Computed values

tetragonal indium bismuthide (P4/nmm), Bi-site Sn (Sn_Bi), Sn doping level: 6.25% by WC → D(E) averaged from about 0.4 eV below to about 0.4 eV above EF 0.395 states/eV per atom
tetragonal Cu2Sc (I4/mmm), Cu-site Li (Li_Cu), 1 out of 18 by revPBE → D(E) averaged from about 0.4 eV below to about 0.4 eV above EF 0.409 states/eV per atom
tetragonal Ge2Pd2Sr (I4/mmm), Ge-site As (As_Ge), As doping level: 10% by r2SCAN → D(E) averaged from about 0.4 eV below to about 0.4 eV above EF 0.507 states/eV per atom
NbWSe4 (P-6m2), Mo substituting for W, 1 in 4 by LDA → D(E) averaged from about 0.4 eV below to about 0.4 eV above EF 0.398 states/eV per atom
orthorhombic TaW (Cmmm), W-site Fe (Fe_W), Fe doping level: 12.5% by PBE → D(E) averaged from about 0.4 eV below to about 0.4 eV above EF 0.652 states/eV per atom
orthorhombic Al3As2InPSb (Amm2) by r2SCAN → D(E) averaged from about 0.4 eV below to about 0.4 eV above EF 0.345 states/eV per atom
GeSi5C5Sn (P3m1), Bi substituting for Si (site 1 of 5), 1 in 20 by r2SCAN+rVV10 → D(E) averaged from about 0.4 eV below to about 0.4 eV above EF 0.139 states/eV per atom
monoclinic N3Nb2Ta (Cm), N-site C (C_N) (next to 3 Nb and 3 Ta), 1 out of 18 by vdW-DF-C09 (remark: doubtful) → D(E) averaged from about 0.4 eV below to about 0.4 eV above EF 0.174 states/eV per atom
Hf2Ti2AlN3 (P63/mmc), As substituting for N (next to 6 Hf), 16.7% As by SCAN → D(E) averaged from about 0.4 eV below to about 0.4 eV above EF 0.346 states/eV per atom
triclinic CdPd7Si4 (P1), two solute atoms near each other by r2SCAN (remark: doubtful: the cells may differ in a second way, such as a distortion that only some of them made, so their differences needn't come from the stated change) → D(E) averaged from about 0.4 eV below to about 0.4 eV above EF 0.256 states/eV per atom, pair interaction energy (negative = attractive) -0.753 eV
trigonal CN2Nb2W (P3m1), neutral O interstitial defect (O_i), 24-atom simulation cell by RPBE → D(E) averaged from about 0.4 eV below to about 0.4 eV above EF 0.191 states/eV per atom
tetragonal C2Ge5Si (P-42m), Ge-site Al (Al_Ge) (next to 4 Ge), 1 out of 20 by LDA → D(E) averaged from about 0.4 eV below to about 0.4 eV above EF 0.165 states/eV per atom